First-principles data

formula, symmetry, system, theory, remark, result
Ba4Cd2Sb3P, Cm, -, AM05, -, volume per atom 35.3 Å^3/atom
BaMg3La2, P4/mmm, -, LDA, -, density of states within about 0.2 eV of the Fermi energy 0.894 states/eV per atom
TaVSi2P2, P4mm, -, PBEsol, without LO-TO splitting, top zone-centre optical mode 511 1/cm
tin(II) oxide, P63mc, -, r2SCAN+rVV10, -, min. optical phonon freq. at Γ (imag. as negative) 32.96 1/cm
LaIrGe, P63/mmc, -, PBEsol, -, ρλ along the c-axis 14.82 10⁻¹⁶ Ω m²; shear modulus (VRH average) 24.20 GPa; isotropic Young's modulus in the Voigt–Reuss–Hill (VRH) scheme 67.60 GPa; second-order elastic constant C11 177.3 GPa; second-order elastic constant C12 148.9 GPa; second-order elastic constant C13 79.75 GPa
BaRuIrGe2, I-4m2, -, r2SCAN, -, E_form -0.63 eV per atom
TiBiS2, P-6m2, +5.4% shear strain between [11-20] and [0001], SCAN, -, density of states within about 0.2 eV of the Fermi energy 0.276 states/eV per atom; average band velocity magnitude at EF 7.250 10⁵ m/s; spin polarization near the Fermi level 10.30 %; max. atomic spin moment ms 0.698 μB
CdHgZn3S5, Imm2, -, PBEsol, -, bulk modulus B 71 GPa